Calculated properties

Within r2SCAN+U, the sodium titanium vanadium oxide Na₃TiV₃O₈ [C2/m] is found to have a ΔHf of -2.5 eV/atom.

Ca2GaTcO6 [P21/c] was studied in DFT-r2SCAN, where its ΔHf equals -2.5 eV/atom.